First-principles data

According to r²SCAN, a neutral Nb monovacancy (V_Nb) in baddeleyite-type niobium oxynitride (P2_1/c) has a ΔM_tot per vacancy of 1 Bohr magnetons.
At the r²SCAN level, a neutral S monovacancy (V_S) in InSiS3 (P-31m) shows a ΔM_tot per vacancy of 0.00 Bohr magnetons.
At the r²SCAN+D4 level, a neutral Te vacancy in GeTe (Pnma) shows a ΔM_tot per vacancy of 0.00 Bohr magnetons.
According to r²SCAN+rVV10, a neutral Te monovacancy (V_Te) in Y2GaTe (Cmcm) has a ΔM_tot per vacancy of 1.76 Bohr magnetons.
According to r²SCAN, a neutral Cr monovacancy (V_Cr) in MgScCrS4 (Imma) has a ΔM_tot per vacancy of 5.75 Bohr magnetons.
According to r²SCAN, a neutral S vacancy in NaNbS6 (Cc) has a ΔM_tot per vacancy of 0.00 Bohr magnetons.
According to r²SCAN, a neutral C monovacancy (V_C) in α-niobium subcarbide (Pnma) has a ΔM_tot per vacancy of 0.00 Bohr magnetons.
According to r²SCAN, a neutral O monovacancy (V_O) in Sr2Ta5O9 (P4/mmm) has a ΔM_tot per vacancy of 0.00 Bohr magnetons.
According to r²SCAN, a neutral N monovacancy (V_N) in TaMoN2 (Pmmn) has a ΔM_tot per vacancy of 0.00 Bohr magnetons.
According to r²SCAN, a neutral N monovacancy (V_N) in Zr4Cu2N (Fd-3m) has a ΔM_tot per vacancy of 0.22 Bohr magnetons.
At the r²SCAN level, a neutral N monovacancy (V_N) in W5N6 (P6_3/mcm) shows a ΔM_tot per vacancy of 0.00 Bohr magnetons.
According to r²SCAN, a neutral Ag vacancy in Ag2HgGeTeSe3 (Cm) has a ΔM_tot per vacancy of 0.00 Bohr magnetons.